Q: What does HSE give for one N atom replacing one O atom in amorphous In-Zn oxide (In:Zn atomic ratio 1:3) (at the oxygen position bound to zinc at 1.93, 2.02 and 2.03 Å and to indium at 2.11 Å before defect formation) (remark: a learned potential made the glass; not checked against measurements, and a related check on crystals missed; the RPA puts such levels lower in energy; one site in one model)?
A: The transition level below conduction band (+1/-1) is 0.67 eV.